Crystal; Space group; Method; Result
Ti3Mo2Pt; P4/mmm; optB88-vdW; calculated E_gap 0.00 eV
CdSeTeZn; R3m; PET-OMAD-S (machine-learned potential); "elastic stiffness constant C44 15.30 GPa; isotropic Poisson ratio (VRH) 0.335; polycrystalline longitudinal elastic wave velocity v_l 3.606 km s⁻¹; aggregate shear-wave velocity V_S 1.795 km s⁻¹; Θ_D (elastic) 197.4 K"